First-principles data

With ωB97X-D3(BJ), we obtain for the TS of the protolysis RhF6(g) + CH3CH2OH(g) → Rh(CH3CH2O)F5(g) + HF(g) (quartet state) a magnitude of the imaginary frequency of 130 cm-1, a total Hirshfeld charge on the first reactant's atoms of -0.33 e and a net spin population on the first reactant's atoms of 2.00.